At the rVV10 level, Sn2VTi2S10 (space group C2/m, monoclinic) (remark: without LO-TO splitting) shows a top optical phonon of 352 cm⁻¹.

According to BEEF-vdW, the (100) surface plane of ordered Cd0.2Zn0.8Se0.2Te0.8 (space group Imm2, orthorhombic) (4.3 Å thick film) has an ionization potential of 5.7 eV.

At the DFT (PBEsol) level, the (010) surface plane of iron diantimonide (space group Pnnm, orthorhombic) (16.1 Å thick film) (remark: doubtful) shows a spin polarisation near the Fermi level of -18.57 %.

According to DFT (PBEsol), the point defect Si_In (8-fold site) in In3Zn8Ca3 (space group C2/m, monoclinic) (site fraction 1/6) has a density of states within about 0.4 eV of the Fermi level of 0.385 states/eV per atom.